Simulation summary

1. TaCuGa2 [P4/mmm]: DFT-HSE06 (remark: without LO-TO splitting) ω_max(Γ) 240 cm^-1
2. Al4InN2As3 [R3m]: HISS calculated band gap E_g 0.00 eV
3. MoNbTiP3 [R3]: DFT-PBEsol (remark: without LO-TO splitting) ω_max(Γ) 400 cm^-1
4. PbCdNa2O4 [I-42m]: SevenNet-0 (machine-learned potential) incompressibility 51 GPa
5. LuKFr2I6 [Fm-3m]: DFT-PBEsol E_f -1.61 eV/atom
6. CoNiCu [I4mm]: EAM (force field) G_H 70.81 GPa, aggregate Young's modulus Y (VRH) 184.7 GPa, stiffness matrix element C11 278.8 GPa, stiffness matrix element C12 64.74 GPa, stiffness matrix element C13 129.8 GPa, stiffness matrix element C33 207.8 GPa
7. HgTi [Pmma], with the lattice vectors of TiAu: DFT-r2SCAN density of states N(E) averaged over approximately E_F ± 0.2 eV 1.070 states/eV per atom, ⟨v_F⟩ 2.378 10⁵ m/s
8. W3VSe4Te4 [Pmm2]: rVV10 E_f -0.25 eV/atom
9. GaCuZr4 [I422]: DFT-PBEsol E_f -0.32 eV/atom
10. GaCuNi2 [P4/mmm], +6.75% [110]/[001] shear strain: WC (remark: doubtful) ⟨v_F⟩ 3.827 10⁵ m/s
11. NbMoPd [P4/nmm], -1% biaxial strain in the (001) plane: PBEsol+SOC calculated band gap E_g 0.00 eV
12. AlPdMg5 [P4/mmm]: PET-MAD-S 1.6 (machine-learned potential) lowest q = 0 optical phonon frequency ν_opt (minus sign if imaginary) 119.8 cm^-1
13. Zr2CoNi [P21/m], at 12 GPa: DFT-PBEsol lowest q = 0 optical phonon frequency ν_opt (minus sign if imaginary) 101.3 cm^-1
14. In5Sr [P6/mmm], +2.25% [11-20]/[0001] shear strain: DFT-r2SCAN (remark: without LO-TO splitting) ω_max(Γ) 126 cm^-1
15. RhMoW6 [Cmmm]: SevenNet-l3i5 (machine-learned potential) G_H 80.52 GPa, aggregate Young's modulus Y (VRH) 221.1 GPa, Hill-averaged Poisson ratio 0.372, v_L (polycrystal) 4.843 km s⁻¹, polycrystalline shear wave velocity 2.183 km s⁻¹, θ_D from elastic constants 290.9 K
16. Ti2V3C4 [C2/m], at 8 GPa: DFT-PBEsol calculated band gap E_g 0.00 eV